| Formula | Symmetry | Method | Result |
|---|---|---|---|
| orthorhombic InB₂As₂Sb | Imm2, #44 | PET-OMAD-S (machine-learned potential) | lowest optical-branch frequency at the BZ center (negative for an imaginary mode) 65.71 cm⁻¹ |
| monoclinic Al₃InN₃Sb | Pm, #6 | optB86b-vdW | N(E) within ~0.2 eV of EF 0.193 states/eV per atom |